Calculated properties

MnB in Cmcm was studied in r2SCAN, where its density equals 6.54 g cm⁻³, its signed distance to the hull of all other phases (positive above) equals 11 meV/atom, its atomization energy per atom equals 5.17 eV per atom and its electronic density of states at the Fermi level N(EF) equals 0.31 per eV per atom. When MnB (Pnma) is measured, the density is 6.37 g/cm³ (X-ray density). Within r2SCAN, the (001) face of LiMg₂Ni₃Al₂ in P4/mmm (spin-paired calculation) is found to have a γ_surf of 0.68 J m-2. Within r2SCAN, a neutral oxygen vacancy defect in A-site-ordered perovskite NaCu₃Ru₄O₁₂ (oxygen-rich environment) is found to have an energy of formation of 3.56 eV. Rh2O3(II)-type In₂O₃ was studied in r2SCAN, where its elongation of the equilibrium crystal shape equals 1.02, its degree of flatness of the equilibrium particle shape equals 1.08, its proportion of the equilibrium particle surface occupied by the dominant facet type equals 25 %, its mean specific surface energy of the Wulff polyhedron equals 1.42 J m-2, its 5 nm particle formation energy equals -1.676 eV per atom and its sphericity Ψ of the equilibrium particle shape equals 0.96.